Computed values

## hexagonal CaGa<sub>2</sub>P<sub>2</sub> [P6<sub>3</sub>/mmc]
HSE06 results
total magnetic moment per atom: 0.00 μB/atom

## CH3SI [P21]
rev-vdW-DF2 results
total magnetic moment per atom: 0.00 μB/atom

## TiNiAs [P4/nmm]
r²SCAN+rVV10 results
total magnetic moment per atom: 0.00 μB/atom

## hexagonal Sr<sub>12</sub>Ni<sub>2</sub>Sn<sub>5</sub> [P-6]
r²SCAN results
total magnetic moment per atom: 0.02 μB/atom